Simulation summary

Calculations on the (110) surface of Ni4Si (I4/m) (11.5 Å film) with mBEEF yield a work function of 4.5 eV. Calculations on Hg8SeTe7 (P-42m, tetragonal) with PET-MAD-S 1.6+D3(BJ) (machine-learned potential) yield a shear modulus (Hill average) of 10.70 GPa, a Young's modulus (Hill average) of 29.56 GPa, an elastic constant C11 of 47.62 GPa, an elastic constant C12 of 38.31 GPa, an elastic constant C13 of 38.44 GPa and an elastic constant C33 of 49.28 GPa. With PBEsol+DMFT, we obtain for scandium at the hafnium position (Sc_Hf) in Hf3Zr3CoSb2 (P-62m, hexagonal) (Sc doping level: 16.7%) a largest lasting moment of a d shell in the paramagnet of 0.150 μB and a largest instantaneous moment of a d shell of 1.448 μB. Calculations on Cu2HfS3 (100) (P21/m, monoclinic) (slab thickness = 18.1 Å) with PBEsol yield an electron affinity of 4.5 eV. With r2SCAN+D3(BJ)-ATM, we obtain for SrSnS2 (100) (P21/m, monoclinic) (slab thickness = 12.6 Å) an electron affinity of 3.3 eV. Calculations on Ag2ZnAsS4 (I-4, tetragonal) with BEEF-vdW yield a density of states within about 0.4 eV of the Fermi level of 0.306 states/eV per atom. Calculations on Ti5Si2N3 (Immm, orthorhombic) with PET-MAD-S 1.6 (machine-learned potential) yield a highest zone-centre vibration of the computed cell of 633.1 cm⁻¹. Calculations on L12 UIr3 (111) (slab thickness = 11.6 Å) with r2SCAN yield a mean distance to the nearest neighbour of 2.770 Å, a distance between the film's outermost nuclei of 9.533 Å and a shortest distance between two atoms of 2.702 Å. With r2SCAN+D3(BJ), we obtain for vanadium at the hafnium position in HfAt4 (P-1, triclinic) (1/6 substitution) a lattice constant a of 7.253 Å, a lattice constant b of 8.168 Å, a lattice constant c of 8.179 Å, a mean distance from the doped site to its 6 nearest neighbours of 2.856 Å and a change in volume per atom of -1.747 %. Calculations on a neutral tellurium vacancy defect (Vac_Te) in titanium(IV) telluride (R-3m, rhombohedral) (calculated in a cell of 36 atoms) with optPBE-vdW yield a density of states within about 0.4 eV of the Fermi level of 0.565 states/eV per atom. Calculations on Li2NiIn (110) (F-43m, cubic) (slab thickness = 8.7 Å) with r2SCAN yield a mean distance to the nearest neighbour of 2.565 Å, a distance between the film's outermost nuclei of 6.796 Å and a shortest distance between two atoms of 2.426 Å. With HSEsol, we obtain for FeCoSb4 (110) (P2/m, monoclinic) (slab thickness = 8.4 Å) (remark: doubtful: it includes the strain energy of another functional's geometry) a surface energy of 0.8 J/m². With r2SCAN, we obtain for the (010) surface of Ba2CN2Br2 (C2/m) (6.9 Å film) an ionization potential of 4.6 eV. With PBEsol, we obtain for VW2CN2 (11-20) (P-6m2, hexagonal) (slab thickness = 4.3 Å) a calculated band gap of 0.0 eV. Calculations on the (11-20) surface of MgZn4S4Te (R3m) (3.9 Å film) with r2SCAN+rVV10+SOC yield an ionization potential of 6.2 eV. Calculations on strontium monotelluride (P63/mmc, hexagonal) with HSE06 yield a volume of 38 Å³ per atom. With HSE06, we obtain for GaBP2 (11-20) (P3m1, trigonal) (slab thickness = 5.2 Å) a mean distance to the nearest neighbour of 2.065 Å, a distance between the film's outermost nuclei of 4.377 Å and a shortest distance between two atoms of 1.881 Å. Calculations on tungsten at the vanadium position (W_V) in calcium metavanadate (C2/c, monoclinic) (1/8 substitution) with r2SCAN yield a calculated widest gap near the Fermi level of 2.937 eV and a calculated gap between filled and empty levels of 0.380 eV. Calculations on rhenium at the titanium position (Re_Ti) in rock salt titanium(IV) carbide (Fm-3m, cubic) (Re doping level: 3.7%) with r2SCAN yield a density of states within about 0.4 eV of the Fermi level of 0.193 states/eV per atom. With r2SCAN+rVV10, we obtain for a neutral lanthanum vacancy defect (Vac_La) (next to 2 Bi, 1 Co, 4 La and 3 Sn) in La4CoSnBi (P21/m, monoclinic) (calculated in a cell of 28 atoms) a density of states within about 0.4 eV of the Fermi level of 0.540 states/eV per atom. Calculations on Ti3Se (I-4, tetragonal) with LDA (remark: doubtful: it includes the strain energy of another functional's geometry) yield a formation energy of -0.7 eV per atom. With LDA, we obtain for Sb substituting for Ge in orthorhombic CuGeO3 (Pmma) (12.5% Sb) (remark: not the ground state; doubtful) a net spin moment of the cell of 0.000 μB and a largest spin moment on one atom of 0.000 μB. With HSE06, we obtain for Cd2Zn3S2Te3 (R3m, rhombohedral) a formation energy of -0.6 eV per atom. Calculations on Pd3NiSe8 (C2/m, monoclinic) with LDA yield a density of states within about 0.4 eV of the Fermi level of 0.425 states/eV per atom.